{"compound": "cubic yttrium(III) oxide", "space_group": "Ia-3", "system": "fluorine on the oxygen site neighboring an oxygen-site vacancy, net charge +1 e", "method": "r²SCAN", "remark": "such values missed their lab check, which had only other elements", "initial-state Y 3d core-level binding energy shift relative to the pristine crystal for an atom 1.7 Å from the defect center [eV]": 0.57, "initial-state Y 3d core-level binding energy shift relative to the pristine crystal for an atom 3.0 Å from the defect center [eV]": 0.29, "initial-state Y 3d BE shift vs. pristine bulk (one atom at 3.1 Å from the defect center, lower-valued of 2 distinct environments there) [eV]": 0.21, "initial-state Y 3d core-level binding energy shift relative to the pristine crystal, averaged over 2 atoms at 3.1 Å from the defect center (higher value of 2 inequivalent site types at that distance) [eV]": 0.53, "initial-state Y 3d BE shift vs. pristine bulk (one atom at 3.8 Å from the defect center, lower-valued of 2 distinct environments there) [eV]": 0.29, "initial-state Y 3d core-level binding energy shift relative to the pristine crystal for an atom 3.8 Å from the defect center (higher value of 2 inequivalent site types at that distance) [eV]": 0.43}